Compound  Case  Theory  Remark  Result
an isolated pair of neutral Ca and Pt atoms  lowest electronic state found, relative to the separate atoms  scalar-relativistic Hartree-Fock  not checked against measurements; lacks spin-orbit coupling, which matters here  energy relative to the separated atoms at R = 1.6 Å 9.720 eV; energy relative to the separated atoms at R = 1.8 Å 3.690 eV; energy relative to the separated atoms at R = 2 Å 1.123 eV
isolated Rb⁰–Ru⁰ atom pair  pair energy minus the sum of the isolated-atom energies, lowest state found  scalar-relativistic MP2  not checked against measurements  energy relative to the separated atoms at R = 1.6 Å 10.95 eV; energy relative to the separated atoms at R = 1.8 Å 3.402 eV; energy relative to the separated atoms at R = 2 Å 1.137 eV; energy relative to the separated atoms at R = 2.2 Å 0.169 eV; energy relative to the separated atoms at R = 2.4 Å -0.333 eV; energy relative to the separated atoms at R = 2.6 Å -0.599 eV
isolated Cr⁰–Ga⁰ atom pair  pair energy minus the sum of the isolated-atom energies, lowest state found  scalar-relativistic PBE0  not checked against measurements  energy relative to the separated atoms at R = 2 Å 0.667 eV; energy relative to the separated atoms at R = 2.2 Å -0.307 eV; energy relative to the separated atoms at R = 2.4 Å -0.849 eV
isolated Ne⁰–Pt⁰ atom pair  pair energy minus the sum of the isolated-atom energies, lowest state found  scalar-relativistic ωB97M-V  not checked against measurements  energy relative to the separated atoms at R = 0.6 Å 636.5 eV; energy relative to the separated atoms at R = 0.7 Å 368.2 eV; energy relative to the separated atoms at R = 0.8 Å 223.1 eV
an isolated pair of neutral Mn and Cd atoms  lowest electronic state found, relative to the separate atoms  scalar-relativistic CCSD(T)  not checked against measurements; less sure, as one determinant describes the pair poorly  energy relative to the separated atoms at R = 1.2 Å 65.24 eV
isolated Ca⁰–Rh⁰ atom pair  pair energy minus the sum of the isolated-atom energies, lowest state found  scalar-relativistic r²SCAN  not checked against measurements  energy relative to the separated atoms at R = 2 Å -2.278 eV
isolated Li⁰–Cr⁰ atom pair  pair energy minus the sum of the isolated-atom energies, lowest state found  scalar-relativistic PBE0  not checked against measurements  energy relative to the separated atoms at R = 0.3 Å 700.8 eV; energy relative to the separated atoms at R = 0.35 Å 477.9 eV; energy relative to the separated atoms at R = 0.4 Å 337.2 eV; energy relative to the separated atoms at R = 0.45 Å 245.8 eV; energy relative to the separated atoms at R = 0.5 Å 184.4 eV; energy relative to the separated atoms at R = 0.6 Å 110.4 eV
isolated Kr⁰–In⁰ atom pair  pair energy minus the sum of the isolated-atom energies, lowest state found  scalar-relativistic Hartree-Fock  not checked against measurements  energy relative to the separated atoms at R = 0.3 Å 10517.7 eV; energy relative to the separated atoms at R = 0.35 Å 7159.8 eV; energy relative to the separated atoms at R = 0.4 Å 5067.0 eV; energy relative to the separated atoms at R = 0.45 Å 3567.2 eV; energy relative to the separated atoms at R = 0.5 Å 2584.8 eV; energy relative to the separated atoms at R = 0.6 Å 1473.6 eV
isolated He⁰–Pb⁰ atom pair  pair energy minus the sum of the isolated-atom energies, lowest state found  scalar-relativistic r²SCAN  not checked against measurements; lacks spin-orbit coupling, which matters here  energy relative to the separated atoms at R = 1.2 Å 12.11 eV; energy relative to the separated atoms at R = 1.3 Å 8.043 eV; energy relative to the separated atoms at R = 1.4 Å 5.368 eV; energy relative to the separated atoms at R = 1.5 Å 3.594 eV; energy relative to the separated atoms at R = 1.6 Å 2.407 eV; energy relative to the separated atoms at R = 1.8 Å 1.070 eV
isolated Ge⁰–Br⁰ atom pair  pair energy minus the sum of the isolated-atom energies, lowest state found  scalar-relativistic ωB97M-V  not checked against measurements  energy relative to the separated atoms at R = 1.2 Å 53.03 eV; energy relative to the separated atoms at R = 1.3 Å 34.02 eV; energy relative to the separated atoms at R = 1.4 Å 21.16 eV; energy relative to the separated atoms at R = 1.5 Å 12.45 eV; energy relative to the separated atoms at R = 1.6 Å 6.593 eV; energy relative to the separated atoms at R = 1.8 Å 0.121 eV
isolated Ar⁰–Sb⁰ atom pair  pair energy minus the sum of the isolated-atom energies, lowest state found  scalar-relativistic ωB97M-V  not checked against measurements  energy relative to the separated atoms at R = 0.6 Å 977.5 eV; energy relative to the separated atoms at R = 0.7 Å 582.6 eV; energy relative to the separated atoms at R = 0.8 Å 362.9 eV; energy relative to the separated atoms at R = 0.9 Å 237.9 eV; energy relative to the separated atoms at R = 1 Å 161.5 eV; energy relative to the separated atoms at R = 1.1 Å 111.8 eV
isolated Cl⁰–Mn⁰ atom pair  pair energy minus the sum of the isolated-atom energies, lowest state found  scalar-relativistic PBE0  not checked against measurements  energy relative to the separated atoms at R = 0.5 Å 849.5 eV; energy relative to the separated atoms at R = 0.6 Å 496.4 eV; energy relative to the separated atoms at R = 0.7 Å 291.8 eV; energy relative to the separated atoms at R = 0.8 Å 168.2 eV; energy relative to the separated atoms at R = 0.9 Å 101.4 eV; energy relative to the separated atoms at R = 1 Å 65.07 eV
isolated Li⁰–Na⁰ atom pair  pair energy minus the sum of the isolated-atom energies, lowest state found  scalar-relativistic Hartree-Fock  not checked against measurements  energy relative to the separated atoms at R = 0.6 Å 80.66 eV; energy relative to the separated atoms at R = 0.7 Å 48.96 eV; energy relative to the separated atoms at R = 0.8 Å 30.31 eV; energy relative to the separated atoms at R = 0.9 Å 19.37 eV; energy relative to the separated atoms at R = 1 Å 12.89 eV; energy relative to the separated atoms at R = 1.1 Å 8.999 eV
isolated Zr⁰–Nb⁰ atom pair  pair energy minus the sum of the isolated-atom energies, lowest state found  scalar-relativistic ωB97M-V  not checked against measurements  energy relative to the separated atoms at R = 1.3 Å 43.04 eV; energy relative to the separated atoms at R = 1.4 Å 24.77 eV; energy relative to the separated atoms at R = 1.5 Å 13.22 eV; energy relative to the separated atoms at R = 1.6 Å 6.087 eV; energy relative to the separated atoms at R = 1.8 Å -0.636 eV; energy relative to the separated atoms at R = 2 Å -2.496 eV
isolated O⁰–Ba⁰ atom pair  pair energy minus the sum of the isolated-atom energies, lowest state found  scalar-relativistic r²SCAN  not checked against measurements  energy relative to the separated atoms at R = 0.2 Å 8062.4 eV; energy relative to the separated atoms at R = 0.25 Å 4960.7 eV; energy relative to the separated atoms at R = 0.3 Å 3277.2 eV; energy relative to the separated atoms at R = 0.35 Å 2283.2 eV; energy relative to the separated atoms at R = 0.4 Å 1632.5 eV; energy relative to the separated atoms at R = 0.45 Å 1181.1 eV
an isolated pair of neutral Hg and Bi atoms  lowest electronic state found, relative to the separate atoms  scalar-relativistic Hartree-Fock  not checked against measurements  energy relative to the separated atoms at R = 0.45 Å 8531.7 eV; energy relative to the separated atoms at R = 0.5 Å 5980.6 eV; energy relative to the separated atoms at R = 0.6 Å 3206.0 eV; energy relative to the separated atoms at R = 0.7 Å 1847.7 eV; energy relative to the separated atoms at R = 0.8 Å 1105.8 eV; energy relative to the separated atoms at R = 0.9 Å 684.4 eV
an isolated pair of neutral Nb and Ru atoms  lowest electronic state found, relative to the separate atoms  scalar-relativistic CCSD(T)  not checked against measurements; less sure, as one determinant describes the pair poorly  energy relative to the separated atoms at R = 1.8 Å -4.232 eV; energy relative to the separated atoms at R = 2 Å -4.997 eV
isolated P⁰–Tl⁰ atom pair  pair energy minus the sum of the isolated-atom energies, lowest state found  scalar-relativistic LDA  not checked against measurements; lacks spin-orbit coupling, which matters here  energy relative to the separated atoms at R = 1 Å 136.7 eV; energy relative to the separated atoms at R = 1.1 Å 86.58 eV; energy relative to the separated atoms at R = 1.2 Å 55.43 eV; energy relative to the separated atoms at R = 1.3 Å 35.46 eV; energy relative to the separated atoms at R = 1.4 Å 22.33 eV; energy relative to the separated atoms at R = 1.5 Å 13.60 eV
isolated Kr⁰–Lu⁰ atom pair  pair energy minus the sum of the isolated-atom energies, lowest state found  scalar-relativistic CCSD(T)  not checked against measurements  energy relative to the separated atoms at R = 0.6 Å 1593.7 eV; energy relative to the separated atoms at R = 0.7 Å 888.4 eV; energy relative to the separated atoms at R = 0.8 Å 531.6 eV; energy relative to the separated atoms at R = 0.9 Å 333.3 eV; energy relative to the separated atoms at R = 1 Å 214.3 eV; energy relative to the separated atoms at R = 1.1 Å 141.4 eV
isolated Mo⁰–Cd⁰ atom pair  pair energy minus the sum of the isolated-atom energies, lowest state found  scalar-relativistic ωB97M-V  not checked against measurements  energy relative to the separated atoms at R = 0.8 Å 575.7 eV; energy relative to the separated atoms at R = 0.9 Å 347.6 eV; energy relative to the separated atoms at R = 1 Å 218.1 eV; energy relative to the separated atoms at R = 1.1 Å 141.4 eV; energy relative to the separated atoms at R = 1.2 Å 93.94 eV; energy relative to the separated atoms at R = 1.3 Å 63.64 eV
isolated Y⁰–Bi⁰ atom pair  pair energy minus the sum of the isolated-atom energies, lowest state found  scalar-relativistic MP2  not checked against measurements; lacks spin-orbit coupling, which matters here  energy relative to the separated atoms at R = 2 Å 5.011 eV; energy relative to the separated atoms at R = 2.2 Å 0.335 eV; energy relative to the separated atoms at R = 2.4 Å -1.638 eV; energy relative to the separated atoms at R = 2.6 Å -2.292 eV
isolated Mn⁰–Sb⁰ atom pair  pair energy minus the sum of the isolated-atom energies, lowest state found  scalar-relativistic Hartree-Fock  not checked against measurements  energy relative to the separated atoms at R = 0.7 Å 635.9 eV; energy relative to the separated atoms at R = 0.8 Å 397.8 eV; energy relative to the separated atoms at R = 0.9 Å 260.5 eV; energy relative to the separated atoms at R = 1 Å 174.0 eV; energy relative to the separated atoms at R = 1.1 Å 117.1 eV; energy relative to the separated atoms at R = 1.2 Å 78.25 eV
isolated Sc⁰–Ni⁰ atom pair  pair energy minus the sum of the isolated-atom energies, lowest state found  scalar-relativistic Hartree-Fock  not checked against measurements  energy relative to the separated atoms at R = 1.1 Å 42.31 eV; energy relative to the separated atoms at R = 1.2 Å 27.24 eV; energy relative to the separated atoms at R = 1.3 Å 18.22 eV; energy relative to the separated atoms at R = 1.4 Å 13.00 eV; energy relative to the separated atoms at R = 1.5 Å 9.961 eV; energy relative to the separated atoms at R = 1.6 Å 7.867 eV
isolated P⁰–Br⁰ atom pair  pair energy minus the sum of the isolated-atom energies, lowest state found  scalar-relativistic LDA  not checked against measurements  energy relative to the separated atoms at R = 1.8 Å -2.013 eV; energy relative to the separated atoms at R = 2 Å -3.610 eV